Computed values

Task: estimate the PBEsol result for Cu-site Zn in Ag$_3$Cu (P$\bar{6}$m2) (1 in 9).
Answer: density of states within about 0.4 eV of the Fermi energy 0.308 states/eV per atom